Computed values

crystal; symmetry; case; theory; density of states within about 0.2 eV of the Fermi level [states/eV per atom]
Ge3S4Te2; P3m1; lattice parameters set to Sn3S4Te2 values; HSE06; 0.269
YCu4Ga2; I4/mmm; lattice parameters set to YCu4Al2 values; LDA; 0.347